We ran vdW-DF-cx on C13H16Ru (P212121, No. 19) (8 GPa) and found that its average electron effective mass is 4.24 m_e.
When C6H8Ga2O4 (P-1) is calculated with rVV10, the average electron effective mass is 0.69 m_e.
We ran HSE06+D3 on C10H8I2N2Pt (C2/c, No. 15) (2 GPa) (remark: doubtful) and found that its average electron effective mass is 2.24 m_e.
We ran TASK on Pb2CdSnTe4 (R3m, No. 160) and found that its average electron effective mass is 0.15 m_e.
We ran r2SCAN+rVV10 on SnPSe (Pnna, No. 52) ((001) in-plane biaxial strain of -3%, no out-of-plane cell relaxation) and found that its average electron effective mass is 0.56 m_e.
When orthorhombic tridymite (SiO2) (C2221, No. 20) (shear strain of +5.4% between the [001] and [100] directions) is calculated with PBEsol, the average electron effective mass is 0.55 m_e. Measurements on SiO2 (amorphous) find an electron mass of 0.5 m_e (film, tunnelling effective mass, thermally grown thin oxide, Fowler-Nordheim tunnelling).
We ran r2SCAN+rVV10 on SnO (Pmn21, No. 31) ((100) in-plane biaxial strain of -1.5%, no out-of-plane cell relaxation) and found that its average electron effective mass is 0.32 m_e.
When Na2InH5 (P4/mmm, No. 123) is calculated with PBEsol, the average electron effective mass is 0.37 m_e.
We ran PBEsol on Pb3Ti2SnO9 (Cm, No. 8) (ε = -4.5% along [001], all other strain components zero) and found that its average electron effective mass is 1.34 m_e.
When ordered Sr0.25Ca0.75O3 (C2, No. 5) is calculated with PBEsol, the average electron effective mass is 1.49 m_e.
We ran r2SCAN+rVV10 on NaCa4Ta3O12 (Im-3m, No. 229) and found that its average electron effective mass is 0.71 m_e.
When Cs2NaNF6 (Fm-3m, No. 225) is calculated with SCAN+rVV10, the average electron effective mass is 1.54 m_e.
When MgO (Pm-3m) (at 4 GPa) is calculated with TPSS, the average electron effective mass is 0.28 m_e.
When NaScPb2O6 (R3, No. 146) is calculated with HSE06, the average electron effective mass is 0.37 m_e.
When InSeBr (P21/m) is calculated with SCAN, the average electron effective mass is 0.22 m_e.
We ran r2SCAN+D3(BJ) on AsS3F (Pc, No. 7) and found that its average electron effective mass is 0.80 m_e.
We ran r2SCAN on Cs2SnCl2At2 (I4/mmm, No. 139) and found that its average electron effective mass is 0.29 m_e.
We ran PBEsol on Mg2ZrSiO6 (R3, No. 146) and found that its average electron effective mass is 1.63 m_e.
We ran r2SCAN on NaCl3 (R-3m, No. 166) (ε = +1% along [1-100], all other strain components zero) and found that its average electron effective mass is 0.70 m_e.
We ran PBEsol on MgAu2SiS4 (I-42m, No. 121) and found that its average electron effective mass is 0.12 m_e.
When Y2SeH4 (R-3m) is calculated with r2SCAN, the average electron effective mass is 0.55 m_e.
When ordered In0.25Al0.75P0.75Sb0.25 (Pmm2, No. 25) is calculated with rev-vdW-DF2, the average electron effective mass is 0.20 m_e.
When SrSnO3 (Imma) is calculated with HSE06, the average electron effective mass is 0.31 m_e.
When C6H2Cl2O4 (P21/c, No. 14) is calculated with r2SCAN, the average electron effective mass is 3.36 m_e.